compound  symmetry  experimental value  theory  result
NiTi4S8  C2/m  -  DFT (r2SCAN)  absorption length at 30.4 nm (TDDFT) 26.1 nm; absorption length at 58.4 nm (TDDFT) 10.3 nm; TD-DFT reflectivity R at λ = 30.4 nm 0.23 %; TD-DFT reflectivity R at λ = 58.4 nm 25.6 %
CaAl4O7  C2/c  density 2.86 g/cm³ (monoclinic)  DFT (r2SCAN)  density ρ 2.90 g/cm³; ΔE vs. competing phases 2 meV/atom; cohesive energy per atom 6.34 eV/atom
Fe7Co  R-3m  -  DFT (r2SCAN)  enthalpy of formation -0.06 eV/atom
Nb2O5  Pmmn  -  DFT (r2SCAN)  magnetization M 0.00 μB per atom